Relaxed structures from a DFT study of interstitial N at the coincidence interface of Pnma NiSi(010) with Ta-terminated WC-type TaN(0001)

They can include metastable forms and reference structures, such as a clean host or a free molecule. Learned potentials proposed many of the starting structures, and made any amorphous part.

A slab (N58Ni72Si72Ta76), relaxed in r2SCAN with the first 58 atoms held:
278
Lattice="5.1101 5.5699 0 -15.3303 11.1397 0 0 0 34.4" pbc="T T F"
N -0.074 0.085 13.691
N -1.903 2.437 13.698
N 1.021 2.714 13.693
N -3.801 4.75 13.738
N -0.84 5.051 13.725
N 2.139 5.364 13.677
N 0.242 7.666 13.691
N -10.554 9.184 13.733
N -7.588 9.476 13.725
N -4.634 9.766 13.745
N -12.416 11.509 13.699
N -9.488 11.824 13.68
N -6.497 12.125 13.7
N -11.359 14.149 13.678
N -8.415 14.457 13.674
N -8.675 6.841 13.757
N -5.695 7.109 13.754
N -2.747 7.384 13.77
N -1.7 10.045 13.775
Ta 0.819 4.392 15.137
Ta 1.862 7.042 15.098
Ta -7.904 11.197 15.1
Ta -12.706 13.131 15.128
Ta -9.766 13.466 15.105
Ta -6.839 13.784 15.136
Ta -0.34 1.745 15.156
Ta -2.147 4.115 15.248
Ta 3.726 4.629 15.182
Ta -7.13 6.185 15.24
Ta -4.139 6.348 15.224
Ta -1.116 6.737 15.195
Ta -8.928 8.512 15.241
Ta -5.986 8.781 15.188
Ta -3.072 9.076 15.245
Ta -0.087 9.301 15.15
Ta -13.846 10.562 15.159
Ta -10.824 10.837 15.226
Ta -4.951 11.445 15.183
Si 2.403 5.701 17.246
Ni -6.505 12.171 17.19
Ni 1.123 1.718 17.268
Si -0.159 3.743 17.339
Ni 0.737 7.537 17.307
Si -10.601 8.76 17.346
Si -7.922 10.109 17.319
Si -12.514 11.301 17.301
Si -9.82 14.911 17.269
Ni -1.857 2.303 17.388
Si -2.525 5.937 17.367
Si -5.017 9.732 17.426
Si -2.6 10.581 17.409
Ni -8.991 12.522 17.361
Ni -11.563 13.456 17.361
Si -5.064 4.278 17.529
Ni -9.11 6.964 17.486
Ni -4.237 7.472 17.526
Ni -6.747 7.99 17.485
Ni -1.676 8.162 17.463
Ta -0.317 1.745 6.504
Ta -5.16 3.797 6.535
Ta -2.203 4.093 6.522
Ta 0.757 4.385 6.508
Ta 3.72 4.674 6.5
Ta -7.036 6.136 6.544
Ta -4.082 6.434 6.542
Ta -1.127 6.73 6.529
Ta 1.832 7.024 6.513
Ta -8.913 8.476 6.529
Ta -5.958 8.771 6.54
Ta -3.004 9.069 6.544
Ta -13.758 10.533 6.501
Ta -10.797 10.822 6.509
Ta -7.837 11.113 6.519
Ta -4.88 11.408 6.534
Ta -12.685 13.173 6.5
Ta -9.722 13.462 6.502
Ta -6.761 13.753 6.514
N -0.049 0.083 7.968
N -1.935 2.432 7.981
N 1.026 2.723 7.971
N -3.819 4.775 8.005
N -0.861 5.069 7.99
N 2.1 5.362 7.974
N -8.652 6.82 8.007
N -5.698 7.114 8.014
N -2.743 7.412 8.011
N 0.214 7.707 7.996
N -10.532 9.165 7.986
N -7.575 9.456 7.999
N -4.619 9.752 8.011
N -1.666 10.049 8.014
N -12.418 11.513 7.97
N -9.458 11.803 7.977
N -6.498 12.096 7.99
N -11.344 14.153 7.967
N -8.382 14.444 7.972
Ta -0.329 1.746 9.38
Ta -5.173 3.797 9.415
Ta -2.214 4.091 9.402
Ta 0.746 4.385 9.384
Ta 3.705 4.677 9.376
Ta -7.054 6.139 9.427
Ta -4.097 6.434 9.424
Ta -1.139 6.729 9.409
Ta 1.821 7.023 9.388
Ta -8.934 8.484 9.41
Ta -5.976 8.777 9.42
Ta -3.021 9.071 9.427
Ta -13.776 10.539 9.378
Ta -10.817 10.83 9.387
Ta -7.858 11.123 9.395
Ta -4.899 11.416 9.414
Ta -12.701 13.177 9.376
Ta -9.742 13.469 9.376
Ta -6.782 13.762 9.39
N -0.055 0.083 10.824
N -1.933 2.433 10.835
N 1.021 2.723 10.825
N 2.099 5.359 10.825
N -10.544 9.173 10.845
N -12.426 11.514 10.828
N -9.472 11.806 10.831
N -6.507 12.104 10.843
N -11.352 14.155 10.82
N -8.393 14.45 10.824
N -3.821 4.771 10.867
N -0.863 5.066 10.85
N -8.66 6.827 10.871
N -5.705 7.114 10.878
N -2.748 7.409 10.876
N 0.211 7.704 10.851
N -7.586 9.46 10.856
N -4.627 9.754 10.873
N -1.673 10.048 10.881
Ta -0.326 1.747 12.269
Ta -5.168 3.787 12.303
Ta -2.205 4.087 12.304
Ta 0.755 4.381 12.273
Ta 3.706 4.676 12.266
Ta -7.055 6.138 12.331
Ta -4.093 6.426 12.326
Ta -1.135 6.72 12.303
Ta 1.833 7.02 12.264
Ta -8.935 8.492 12.311
Ta -5.978 8.777 12.313
Ta -3.019 9.066 12.332
Ta -13.778 10.54 12.269
Ta -10.822 10.831 12.289
Ta -7.862 11.127 12.272
Ta -4.901 11.421 12.305
Ta -12.703 13.176 12.261
Ta -9.748 13.473 12.253
Ta -6.785 13.772 12.279
Si -0.546 1.053 18.804
Ni 3.725 4.473 18.806
Si 2.019 2.972 18.878
Ni -14.13 10.653 18.912
Si -7.932 13.859 18.863
Si -3.299 3.027 19.014
Ni -1.584 4.533 19.007
Ni 0.969 5.108 18.955
Si -0.662 6.733 18.994
Ni -11.558 10.013 19.03
Si -10.641 12.146 18.976
Ni -4.054 5.28 19.211
Si -5.767 6.773 19.162
Si -8.238 8.351 19.187
Si -3.158 8.531 19.221
Ni -6.537 10 19.183
Si -5.621 12.186 19.239
Ni -1.453 10.082 19.287
Ni -9.007 10.608 19.258
Ni -3.973 10.689 19.324
Ni 1.029 1.656 20.547
Ni -1.574 2.326 20.518
Si 2.672 5.698 20.515
Ni -11.707 13.502 20.539
Si -10.014 14.998 20.549
Si 0.11 3.832 20.607
Si -12.584 11.31 20.613
Ni 0.984 7.248 20.689
Ni -9.134 12.816 20.679
Si -2.404 5.779 20.776
Ni -1.541 7.943 20.824
Si -10.069 9.378 20.776
Si -7.462 11.271 20.841
Ni -6.632 13.47 20.815
Si -4.962 3.891 20.851
Si -7.486 5.748 20.937
Ni -9.193 7.216 20.929
Ni -4.107 7.264 20.897
Ni -6.65 7.92 20.941
Si -4.986 9.438 20.916
Si -0.594 1.066 22.19
Si 1.988 2.918 22.211
Ni 3.663 4.448 22.197
Si -3.106 2.935 22.319
Ni -1.43 4.446 22.335
Ni 1.108 5.108 22.281
Ni -14.224 10.723 22.253
Si -10.807 12.252 22.279
Si -8.266 14.129 22.342
Si -0.558 6.64 22.417
Ni -11.682 10.054 22.364
Ni -9.13 10.716 22.388
Ni -3.978 5.136 22.498
Si -3.111 8.52 22.541
Si -5.706 12.198 22.522
Si -5.674 6.644 22.588
Si -8.239 8.53 22.557
Ni -6.552 10.023 22.583
Ni -1.426 10.027 22.573
Ni -4 10.692 22.589
Ni 1.01 1.667 23.907
Ni -1.499 2.312 23.901
Si 2.716 5.644 23.92
Ni -11.799 13.519 23.924
Si -10.119 15.056 23.939
Si 0.178 3.827 23.963
Ni 1.084 7.222 23.995
Si -12.629 11.33 23.997
Ni -9.235 12.867 23.97
Si -2.332 5.709 24.107
Si -10.139 9.466 24.058
Si -7.584 11.339 24.141
Ni -6.696 13.534 24.093
Si -4.888 3.859 24.192
Ni -9.228 7.239 24.171
Ni -4.028 7.224 24.196
Ni -1.458 7.906 24.154
Si -7.515 5.707 24.285
Ni -6.64 7.896 24.266
Si -4.968 9.423 24.274
Si -0.662 1.006 25.518
Si -2.924 2.892 25.598
Ni 3.611 4.398 25.629
Ni 1.188 5.036 25.568
Ni -14.236 10.733 25.582
Si -10.754 12.391 25.612
Si 1.89 2.793 25.748
Ni -1.287 4.461 25.677
Ni -9.2 10.742 25.666
Si -8.328 14.183 25.657
Si -0.397 6.593 25.771
Si -8.37 8.639 25.762
Si -3.043 8.566 25.788
Ni -6.645 10.081 25.807
Ni -11.728 10.159 25.761
Si -5.796 12.246 25.778
Ni -3.881 5.078 25.877
Si -5.604 6.572 25.892
Ni -1.32 10.013 25.929
Ni -4.063 10.741 25.907
Ni 1.389 7.128 27.193
Ni -6.759 7.966 27.171
Ni -11.594 13.679 27.241
Ni 0.692 1.39 27.276
Ni -3.983 7.261 27.302
Ni -9.34 7.379 27.301
Ni -1.385 7.834 27.311
Si -12.602 11.607 27.326
Ni -6.892 13.54 27.301
Si -2.234 5.813 27.45
Si -4.751 3.606 27.477
Si -7.567 5.98 27.505
Si -10.211 9.419 27.474
Si -0.019 3.635 27.566
Si 2.344 5.024 27.61
Si -5.083 9.272 27.593
Si -8.037 11.479 27.58
Si -10.408 15.868 27.576
Ni -2.461 3.646 27.721
Ni -10.323 11.616 27.747
Si -1.511 1.588 27.89
Ni -2.949 9.507 27.895
Ni -5.89 11.275 27.861
Si -9.285 13.676 27.855
N 1.143 4.346 28.567

A slab (N58Ni72Si72Ta76), relaxed in r2SCAN with the first 58 atoms held:
278
Lattice="5.1101 5.5699 0 -15.3303 11.1397 0 0 0 34.4" pbc="T T F"
N -0.074 0.085 13.691
N -1.903 2.437 13.698
N 1.021 2.714 13.693
N -3.801 4.75 13.738
N -0.84 5.051 13.725
N 2.139 5.364 13.677
N 0.242 7.666 13.691
N -10.554 9.184 13.733
N -7.588 9.476 13.725
N -4.634 9.766 13.745
N -12.416 11.509 13.699
N -9.488 11.824 13.68
N -6.497 12.125 13.7
N -11.359 14.149 13.678
N -8.415 14.457 13.674
N -8.675 6.841 13.757
N -5.695 7.109 13.754
N -2.747 7.384 13.77
N -1.7 10.045 13.775
Ta 0.819 4.392 15.137
Ta 1.862 7.042 15.098
Ta -7.904 11.197 15.1
Ta -12.706 13.131 15.128
Ta -9.766 13.466 15.105
Ta -6.839 13.784 15.136
Ta -0.34 1.745 15.156
Ta -2.147 4.115 15.248
Ta 3.726 4.629 15.182
Ta -7.13 6.185 15.24
Ta -4.139 6.348 15.224
Ta -1.116 6.737 15.195
Ta -8.928 8.512 15.241
Ta -5.986 8.781 15.188
Ta -3.072 9.076 15.245
Ta -0.087 9.301 15.15
Ta -13.846 10.562 15.159
Ta -10.824 10.837 15.226
Ta -4.951 11.445 15.183
Si 2.403 5.701 17.246
Ni -6.505 12.171 17.19
Ni 1.123 1.718 17.268
Si -0.159 3.743 17.339
Ni 0.737 7.537 17.307
Si -10.601 8.76 17.346
Si -7.922 10.109 17.319
Si -12.514 11.301 17.301
Si -9.82 14.911 17.269
Ni -1.857 2.303 17.388
Si -2.525 5.937 17.367
Si -5.017 9.732 17.426
Si -2.6 10.581 17.409
Ni -8.991 12.522 17.361
Ni -11.563 13.456 17.361
Si -5.064 4.278 17.529
Ni -9.11 6.964 17.486
Ni -4.237 7.472 17.526
Ni -6.747 7.99 17.485
Ni -1.676 8.162 17.463
Ta -0.317 1.745 6.504
Ta -5.16 3.797 6.535
Ta -2.203 4.093 6.522
Ta 0.757 4.385 6.508
Ta 3.72 4.674 6.5
Ta -7.036 6.135 6.544
Ta -4.082 6.434 6.542
Ta -1.127 6.73 6.529
Ta 1.832 7.024 6.513
Ta -8.913 8.476 6.529
Ta -5.958 8.771 6.54
Ta -3.004 9.069 6.544
Ta -13.758 10.533 6.501
Ta -10.796 10.822 6.509
Ta -7.837 11.113 6.519
Ta -4.88 11.408 6.535
Ta -12.685 13.173 6.5
Ta -9.722 13.462 6.502
Ta -6.761 13.753 6.514
N -0.049 0.083 7.969
N -1.935 2.432 7.981
N 1.026 2.723 7.971
N -3.819 4.775 8.005
N -0.861 5.069 7.99
N 2.1 5.362 7.974
N -8.652 6.82 8.007
N -5.698 7.114 8.014
N -2.743 7.412 8.011
N 0.214 7.707 7.996
N -10.532 9.165 7.986
N -7.575 9.456 7.999
N -4.619 9.752 8.011
N -1.666 10.049 8.014
N -12.418 11.513 7.971
N -9.458 11.803 7.977
N -6.498 12.096 7.99
N -11.344 14.153 7.967
N -8.382 14.444 7.972
Ta -0.329 1.746 9.38
Ta -5.173 3.797 9.415
Ta -2.214 4.091 9.402
Ta 0.746 4.385 9.385
Ta 3.705 4.677 9.376
Ta -7.054 6.139 9.427
Ta -4.097 6.434 9.424
Ta -1.139 6.729 9.409
Ta 1.821 7.023 9.388
Ta -8.934 8.484 9.41
Ta -5.976 8.777 9.421
Ta -3.021 9.071 9.427
Ta -13.776 10.539 9.378
Ta -10.817 10.83 9.388
Ta -7.858 11.123 9.395
Ta -4.899 11.416 9.414
Ta -12.701 13.177 9.376
Ta -9.742 13.469 9.376
Ta -6.782 13.762 9.39
N -0.055 0.083 10.825
N -1.933 2.433 10.835
N 1.021 2.723 10.825
N 2.099 5.359 10.825
N -10.544 9.173 10.845
N -12.426 11.514 10.828
N -9.472 11.806 10.831
N -6.507 12.104 10.843
N -11.352 14.155 10.82
N -8.392 14.45 10.824
N -3.821 4.771 10.867
N -0.863 5.066 10.851
N -8.66 6.827 10.871
N -5.705 7.114 10.878
N -2.748 7.409 10.877
N 0.211 7.704 10.851
N -7.586 9.46 10.856
N -4.627 9.754 10.873
N -1.673 10.048 10.881
Ta -0.326 1.746 12.269
Ta -5.168 3.787 12.303
Ta -2.205 4.087 12.304
Ta 0.754 4.381 12.273
Ta 3.706 4.676 12.267
Ta -7.055 6.138 12.331
Ta -4.094 6.426 12.326
Ta -1.135 6.72 12.303
Ta 1.833 7.02 12.264
Ta -8.935 8.492 12.311
Ta -5.978 8.777 12.313
Ta -3.019 9.066 12.332
Ta -13.778 10.54 12.27
Ta -10.822 10.831 12.289
Ta -7.861 11.127 12.272
Ta -4.901 11.421 12.305
Ta -12.703 13.177 12.261
Ta -9.748 13.473 12.254
Ta -6.784 13.772 12.279
Si -0.547 1.052 18.803
Ni 3.726 4.473 18.802
Si 2.018 2.974 18.876
Ni -14.13 10.653 18.909
Si -7.935 13.859 18.866
Si -3.301 3.03 19.013
Ni -1.588 4.534 19.005
Ni 0.966 5.109 18.956
Si -0.665 6.735 18.994
Ni -11.556 10.011 19.029
Si -10.636 12.143 18.974
Ni -4.055 5.283 19.214
Si -5.766 6.781 19.168
Si -8.229 8.351 19.19
Si -3.157 8.534 19.222
Ni -6.531 10.003 19.186
Si -5.614 12.19 19.239
Ni -1.453 10.087 19.287
Ni -8.999 10.612 19.259
Ni -3.969 10.692 19.324
Ni 1.027 1.654 20.545
Ni -1.579 2.325 20.519
Si 2.673 5.7 20.507
Ni -11.707 13.501 20.529
Si -10.013 14.995 20.545
Si 0.1 3.829 20.6
Si -12.586 11.31 20.606
Ni 0.982 7.251 20.683
Ni -9.134 12.814 20.686
Si -2.404 5.784 20.777
Ni -1.542 7.948 20.825
Si -10.055 9.378 20.775
Si -7.454 11.273 20.847
Ni -6.625 13.472 20.81
Si -4.963 3.893 20.851
Si -7.482 5.751 20.943
Ni -9.185 7.219 20.935
Ni -4.104 7.271 20.9
Si -4.98 9.449 20.926
Ni -6.643 7.926 20.956
Si -0.598 1.062 22.187
Si 1.994 2.917 22.202
Ni 3.659 4.446 22.188
Si -3.11 2.929 22.324
Ni -1.435 4.449 22.336
Ni 1.106 5.11 22.258
Ni -11.678 10.049 22.339
Ni -14.228 10.718 22.252
Si -10.816 12.247 22.277
Si -8.262 14.126 22.341
Si -0.558 6.644 22.416
Ni -9.125 10.72 22.394
Ni -3.978 5.137 22.499
Si -3.108 8.53 22.547
Si -5.695 12.208 22.527
Si -5.663 6.648 22.596
Si -8.234 8.534 22.571
Ni -6.545 10.033 22.596
Ni -1.422 10.036 22.584
Ni -3.993 10.704 22.606
Ni 1.008 1.666 23.89
Ni -1.498 2.306 23.899
Si 0.178 3.834 23.939
Si 2.71 5.634 23.924
Ni -11.8 13.506 23.933
Si -10.13 15.042 23.924
Ni 1.083 7.21 24.003
Si -12.63 11.326 23.965
Ni -9.253 12.858 23.966
Si -2.339 5.725 24.096
Si -10.133 9.486 24.066
Si -7.577 11.36 24.149
Ni -6.688 13.547 24.082
Si -4.879 3.858 24.199
Ni -4.021 7.242 24.212
Ni -9.223 7.258 24.195
Ni -1.454 7.914 24.16
Si -7.508 5.711 24.311
Ni -6.613 7.907 24.27
Si -4.96 9.452 24.297
Si -0.635 0.991 25.504
Si -2.917 2.863 25.613
Ni 3.615 4.382 25.628
Ni -1.306 4.464 25.633
Ni 1.161 5.037 25.591
Ni -14.229 10.709 25.553
Si -8.335 14.147 25.616
Si 1.886 2.815 25.7
Si -8.316 8.67 25.72
Ni -11.723 10.156 25.658
Ni -9.198 10.761 25.705
Si -10.769 12.387 25.659
Si -0.397 6.617 25.792
Si -3.033 8.593 25.801
Ni -6.64 10.142 25.849
Si -5.842 12.331 25.838
Ni -3.869 5.056 25.897
Si -5.589 6.561 25.9
Ni -4.081 10.79 25.922
Ni -1.291 10.006 25.954
Ni 1.461 7.05 27.236
Ni -6.739 7.971 27.154
Ni 0.787 1.398 27.264
Ni -3.978 7.276 27.301
Ni -9.313 7.46 27.274
Ni -1.382 7.835 27.349
Ni -11.759 13.608 27.276
Si 0.092 3.632 27.408
Si -2.237 5.807 27.448
Si -12.589 11.452 27.384
Ni -6.973 13.67 27.407
Si -4.686 3.539 27.487
Si -7.582 5.999 27.514
Si -10.403 15.903 27.549
Si 2.313 4.848 27.607
Si -5.093 9.297 27.61
Si -10.095 9.504 27.557
Si -7.926 11.583 27.551
Ni -2.368 3.611 27.723
Si -1.45 1.51 27.839
Ni -10.147 11.749 27.837
Ni -2.958 9.523 27.897
Ni -5.794 11.338 27.907
Si -9.338 13.792 27.881
N -11.732 10.042 27.968

A slab (N58Ni72Si72Ta76), relaxed in r2SCAN with the first 58 atoms held:
278
Lattice="5.1101 5.5699 0 -15.3303 11.1397 0 0 0 34.4" pbc="T T F"
N -0.074 0.085 13.691
N -1.903 2.437 13.698
N 1.021 2.714 13.693
N -3.801 4.75 13.738
N -0.84 5.051 13.725
N 2.139 5.364 13.677
N 0.242 7.666 13.691
N -10.554 9.184 13.733
N -7.588 9.476 13.725
N -4.634 9.766 13.745
N -12.416 11.509 13.699
N -9.488 11.824 13.68
N -6.497 12.125 13.7
N -11.359 14.149 13.678
N -8.415 14.457 13.674
N -8.675 6.841 13.757
N -5.695 7.109 13.754
N -2.747 7.384 13.77
N -1.7 10.045 13.775
Ta 0.819 4.392 15.137
Ta 1.862 7.042 15.098
Ta -7.904 11.197 15.1
Ta -12.706 13.131 15.128
Ta -9.766 13.466 15.105
Ta -6.839 13.784 15.136
Ta -0.34 1.745 15.156
Ta -2.147 4.115 15.248
Ta 3.726 4.629 15.182
Ta -7.13 6.185 15.24
Ta -4.139 6.348 15.224
Ta -1.116 6.737 15.195
Ta -8.928 8.512 15.241
Ta -5.986 8.781 15.188
Ta -3.072 9.076 15.245
Ta -0.087 9.301 15.15
Ta -13.846 10.562 15.159
Ta -10.824 10.837 15.226
Ta -4.951 11.445 15.183
Si 2.403 5.701 17.246
Ni -6.505 12.171 17.19
Ni 1.123 1.718 17.268
Si -0.159 3.743 17.339
Ni 0.737 7.537 17.307
Si -10.601 8.76 17.346
Si -7.922 10.109 17.319
Si -12.514 11.301 17.301
Si -9.82 14.911 17.269
Ni -1.857 2.303 17.388
Si -2.525 5.937 17.367
Si -5.017 9.732 17.426
Si -2.6 10.581 17.409
Ni -8.991 12.522 17.361
Ni -11.563 13.456 17.361
Si -5.064 4.278 17.529
Ni -9.11 6.964 17.486
Ni -4.237 7.472 17.526
Ni -6.747 7.99 17.485
Ni -1.676 8.162 17.463
Ta -0.317 1.745 6.504
Ta -5.16 3.797 6.535
Ta -2.203 4.093 6.522
Ta 0.757 4.385 6.508
Ta 3.72 4.674 6.5
Ta -7.036 6.135 6.544
Ta -4.082 6.434 6.542
Ta -1.127 6.73 6.529
Ta 1.832 7.024 6.513
Ta -8.913 8.476 6.529
Ta -5.958 8.771 6.54
Ta -3.004 9.069 6.544
Ta -13.758 10.533 6.501
Ta -10.796 10.822 6.509
Ta -7.837 11.113 6.519
Ta -4.88 11.408 6.535
Ta -12.685 13.173 6.5
Ta -9.722 13.462 6.502
Ta -6.761 13.753 6.514
N -0.048 0.083 7.969
N -1.935 2.432 7.981
N 1.026 2.723 7.971
N -3.819 4.775 8.005
N -0.861 5.07 7.99
N 2.1 5.362 7.974
N -8.652 6.82 8.007
N -5.698 7.114 8.014
N -2.743 7.412 8.011
N 0.214 7.707 7.996
N -10.532 9.165 7.986
N -7.575 9.456 7.999
N -4.619 9.752 8.011
N -1.666 10.049 8.014
N -12.418 11.513 7.971
N -9.458 11.803 7.977
N -6.498 12.096 7.99
N -11.344 14.153 7.967
N -8.382 14.444 7.972
Ta -0.329 1.746 9.38
Ta -5.173 3.797 9.415
Ta -2.214 4.091 9.402
Ta 0.746 4.385 9.385
Ta 3.705 4.677 9.376
Ta -7.054 6.139 9.427
Ta -4.097 6.434 9.424
Ta -1.139 6.729 9.409
Ta 1.821 7.023 9.388
Ta -8.934 8.484 9.41
Ta -5.976 8.777 9.421
Ta -3.021 9.071 9.427
Ta -13.776 10.539 9.378
Ta -10.817 10.83 9.388
Ta -7.858 11.123 9.395
Ta -4.899 11.416 9.414
Ta -12.701 13.177 9.376
Ta -9.742 13.469 9.376
Ta -6.782 13.762 9.39
N -0.055 0.083 10.825
N -1.933 2.433 10.835
N 1.022 2.723 10.825
N 2.1 5.359 10.825
N -10.543 9.173 10.845
N -12.426 11.514 10.828
N -9.472 11.806 10.831
N -6.507 12.104 10.843
N -11.352 14.155 10.82
N -8.392 14.45 10.824
N -3.821 4.771 10.867
N -0.863 5.066 10.851
N -8.66 6.827 10.871
N -5.705 7.114 10.878
N -2.748 7.409 10.877
N 0.211 7.704 10.851
N -7.586 9.46 10.856
N -4.627 9.754 10.873
N -1.673 10.047 10.881
Ta -0.326 1.746 12.269
Ta -5.168 3.787 12.303
Ta -2.205 4.087 12.304
Ta 0.755 4.381 12.273
Ta 3.706 4.676 12.267
Ta -7.055 6.138 12.331
Ta -4.093 6.426 12.326
Ta -1.135 6.72 12.303
Ta 1.833 7.02 12.264
Ta -8.935 8.492 12.311
Ta -5.978 8.777 12.313
Ta -3.019 9.066 12.332
Ta -13.778 10.54 12.27
Ta -10.822 10.831 12.289
Ta -7.861 11.127 12.272
Ta -4.901 11.421 12.305
Ta -12.703 13.177 12.261
Ta -9.748 13.473 12.254
Ta -6.784 13.772 12.279
Si -0.547 1.058 18.811
Ni 3.726 4.477 18.803
Si 2.022 2.972 18.878
Ni -14.13 10.657 18.911
Si -7.926 13.859 18.856
Si -3.297 3.021 19.018
Ni -1.586 4.531 19.006
Ni 0.97 5.109 18.962
Si -0.663 6.733 18.996
Ni -11.557 10.015 19.029
Si -10.64 12.148 18.975
Ni -4.054 5.274 19.218
Si -5.769 6.77 19.16
Si -8.237 8.349 19.187
Si -3.155 8.528 19.223
Ni -6.537 9.996 19.184
Si -5.622 12.182 19.238
Ni -1.454 10.079 19.285
Ni -9.007 10.608 19.254
Ni -3.974 10.686 19.324
Ni 1.033 1.658 20.549
Ni -1.575 2.328 20.536
Si 2.68 5.701 20.516
Ni -11.701 13.507 20.538
Si 0.105 3.832 20.61
Si -12.581 11.315 20.61
Si -10.008 15.003 20.55
Ni 0.986 7.248 20.698
Ni -9.129 12.82 20.673
Si -4.965 3.879 20.847
Si -2.396 5.777 20.778
Ni -1.542 7.938 20.83
Si -10.065 9.376 20.772
Si -7.461 11.27 20.838
Ni -6.631 13.47 20.81
Si -7.491 5.74 20.938
Ni -9.197 7.212 20.927
Ni -4.107 7.261 20.89
Ni -6.652 7.914 20.945
Si -4.989 9.432 20.914
Si -0.584 1.071 22.203
Si 1.996 2.928 22.208
Ni 3.67 4.453 22.2
Si -3.107 2.934 22.339
Ni 1.111 5.115 22.269
Ni -14.214 10.726 22.253
Si -10.795 12.257 22.275
Si -8.255 14.124 22.344
Ni -1.431 4.451 22.351
Si -0.556 6.65 22.441
Ni -11.675 10.054 22.353
Ni -9.127 10.719 22.384
Ni -3.982 5.133 22.475
Si -8.253 8.534 22.549
Si -3.111 8.51 22.545
Si -5.713 12.197 22.521
Si -5.679 6.631 22.58
Ni -6.557 10.022 22.582
Ni -1.433 10.016 22.578
Ni -4.008 10.688 22.585
Ni 1.031 1.68 23.902
Ni -1.49 2.313 23.915
Si 2.719 5.643 23.929
Ni -11.78 13.523 23.921
Si -10.099 15.055 23.927
Si 0.184 3.836 23.96
Ni 1.1 7.215 24.022
Si -12.592 11.342 23.981
Ni -9.23 12.872 23.982
Si -2.346 5.716 24.101
Si -10.14 9.473 24.059
Si -7.585 11.337 24.146
Ni -6.693 13.53 24.102
Si -4.897 3.848 24.175
Ni -9.238 7.237 24.163
Ni -4.042 7.219 24.188
Ni -6.663 7.897 24.235
Ni -1.464 7.903 24.206
Si -7.537 5.691 24.282
Si -4.965 9.402 24.263
Si -0.632 0.996 25.507
Ni -14.195 10.747 25.534
Ni 3.628 4.392 25.608
Ni 1.178 5.012 25.625
Si -2.903 2.897 25.654
Ni -1.312 4.483 25.668
Ni -9.2 10.746 25.674
Si -10.73 12.443 25.656
Si -8.309 14.194 25.671
Si 1.941 2.76 25.759
Ni -3.902 5.079 25.773
Si -5.652 6.585 25.841
Si -0.361 6.6 25.768
Si -8.38 8.633 25.763
Ni -6.643 10.055 25.8
Ni -11.708 10.174 25.759
Si -5.788 12.229 25.781
Si -3.085 8.492 25.859
Ni -1.356 10.001 25.945
Ni -4.067 10.703 25.903
Ni -6.797 7.933 27.19
Ni 0.75 1.361 27.286
Ni 1.401 7.164 27.266
Ni -9.346 7.378 27.308
Ni -1.342 7.81 27.329
Si -12.547 11.604 27.345
Ni -6.863 13.531 27.308
Ni -11.606 13.757 27.332
Si 0.161 3.623 27.425
Ni -4.056 7.144 27.388
Si -4.699 3.704 27.5
Si -2.173 5.744 27.526
Si -7.602 5.94 27.529
Si -5.075 9.201 27.532
Si -10.199 9.434 27.487
Si -10.318 15.844 27.502
Si 2.342 4.833 27.629
Si -8 11.462 27.576
Ni -2.111 3.506 27.834
Ni -10.287 11.645 27.765
Si -1.478 1.381 27.882
Ni -2.952 9.456 27.939
Ni -5.851 11.225 27.853
Si -9.234 13.677 27.876
N -3.788 5.139 27.997
